DFT results

gaseous GeCl(NH2)3⁺ (doublet, cation of: triaminochlorogermane) was studied in ωB97X-D3(BJ), where its zero-point vibrational energy equals 2.156 eV.
the Ni/Si-terminated NiSi(010) surface with an adsorbed PF3 layer (lattice constants b < a < c) (A = 1.16 nm²) was studied in r²SCAN+rVV10//rev-vdW-DF2 (remark: not checked against measurements; the surface itself rearranges), where its adsorption energy per adsorbate averaged over the adlayer, 4.3 per square nanometre, negative if bound equals -1.33 eV and its adsorption energy per adsorbate averaged over the adlayer, 5.2 per square nanometre, negative if bound equals -1.28 eV.
Within r²SCAN+rVV10, a stack of two antiparallel HfSe2 monolayers slipping from the AbC AcB to the AbC BaC stacking sequence (-2% in-plane biaxial strain, sites labeled bottom to top, uppercase for anions and lowercase for cations) (remark: not checked against measurements) is found to have a shear domain-wall energy per unit length in the FK model of 0.680 eV/nm, a Frenkel-Kontorova tensile soliton energy of 1.087 eV/nm and a domain wall width w_tensile (FK model) of 7.62 nm.
Within r²SCAN+rVV10, initially clean W(110) after adsorption of 4.7 O atoms per nm² (cell area 0.85 nm²) is found to have a mean net atomic charge (Bader) of added O with 3 W neighbors of -1.17 e and a d_O-W (avg.), added O bound to 3 W of 2.059 angstrom.